Calculated properties

Within r2SCAN meta-GGA, the (111) surface of Ni6Zn2C in Fm-3m (8.3 Å film) (remark: doubtful) is found to have a density of states within about 0.2 eV of the Fermi energy of 0.644 states/eV per atom.
Within r2SCAN meta-GGA, the P_O defect (site 4 of 4) in Nb2BiCsO7 in Pmc2_1 (1 in 28) is found to have a M_tot per cell of 1 μB and a maximum atom-resolved spin moment of 0.423 μB.
Within r²SCAN+rVV10, Ba2LaNbO6 in C2/m is found to have a calculated largest gap near EF of 3.607 eV and a calculated energy gap between occupied and unoccupied states of 3.607 eV.
RuCaSrH6 in F-43m was studied in WC, where its bulk elastic modulus equals 55 GPa.
Within r2SCAN meta-GGA, the WB2(11-20) surface in R-3m (4.5 Å film) is found to have an average nearest-neighbor distance of 1.891 angstrom, a vertical distance between the film's topmost and bottommost nuclei of 3.116 angstrom and a minimum atomic pair distance r_min of 1.654 angstrom.
The Mo_V defect in V2RuBaO8 in P-3m1 (1 in 6) was studied in PBEsol+DMFT, where its highest long-lived on-site d-electron moment in the paramagnetic (PM) phase equals 1.327 μB and its largest instantaneous d-shell moment m_inst equals 1.825 μB.
The Pd_Ni defect in Ni2PtCo3Fe6 in P4/mmm (25% Pd) was studied in DFT-LDA, where its density of states within about 0.4 eV of the Fermi energy equals 1.147 states/eV per atom, its degree of spin polarisation around EF equals -37.07 %, its M_tot per cell equals 43.54 μB and its maximum atom-resolved spin moment equals 2.626 μB.
A film, in (101) orientation, of AgSc4Mg (about 13 Å thick) was studied in HSE06 hybrid DFT, where its density of states within about 0.2 eV of the Fermi energy equals 1.013 states/eV per atom.